Simulation summary

- ordered Ag2Te0.75Se0.25 [No. 1]: r²SCAN average bond length from Se to its 6 closest atoms 2.747 Å
- CdMgSeS [No. 25]: r²SCAN average bond length from Se to its 6 closest atoms 2.735 Å